Formula, Symmetry, Functional, Remark, Formation energy [eV per atom]
GeSi₂N₄, I4̄2d, PET-OMat-S (machine-learned potential), -, -0.7
Zr₂Hf₃N₅, R3̄m, LDA, doubtful: it includes the strain energy of another functional's geometry, -2.4